DFT results

At the LDA level, Zr2TaC2N (I4/mmm, No. 139) shows a calculated energy gap of 0.00 eV.
According to MACE-MPA-0 (machine-learned potential), the (010) surface of MnP-type PdSi (Pnma) (3.5 Å film) (remark: doubtful) has an E_surf of 1.04 J m-2.
According to r²SCAN, the (100) surface of CdHg4S5 (Imm2) (4.2 Å film) has an E_surf of 0.23 J m-2.
According to HSE06, a (0001)-oriented α-quartz GeO2 surface (P3121, No. 152) (5.7 Å film) has an electron affinity of 5.80 eV.
According to PBEsol, the (110) surface of Sc4GaN5 (C2/m) (8.9 Å film) has a mean nearest-neighbour distance of 2.043 angstrom, a film thickness (nucleus to nucleus) of 7.947 angstrom and a minimum interatomic distance of 1.884 angstrom.
According to WC, the (11-20) surface of InGaPAs (R3m) (4.0 Å film) has an electron affinity of 3.54 eV.
According to vdW-DF-cx, L12 Ni3Fe (Pm-3m) has a total magnetic moment per atom of 1.19 μB/atom. In experiments on it, the saturation moment per atom is 1.2 μB (Cu3Au type, ordered, approximate).
At the PBEsol level, a bismuth atom occupying a selenium lattice site (site 2 of 3) in ZnCr2O2Se2 (Cm, No. 8) (1 in 8) shows a calculated E_gap (HOMO-LUMO) of 0.000 eV.
According to PW91, a (11-20)-oriented Sc3AlN4 surface (R-3m, No. 166) (7.8 Å film) (remark: doubtful: it includes the strain energy of another functional's geometry) has an E_surf of 2.79 J m-2.
According to PBEsol, Ti2CO (R-3m) has a lattice parameter a of 3.006 angstrom and a c-axis lattice parameter of 15.01 angstrom.
At the HSE06@PBE level, wurtzite ZnO shows a calculated energy gap of 2.47 eV. Measurements on ZnO (P63mc) find a band gap of 3.37 eV (300 K).
According to r2SCAN+D3(BJ), a freestanding sheet of HfSSe (P2/m, No. 10) (1 layer) has an electron effective mass of 0.36 m_0.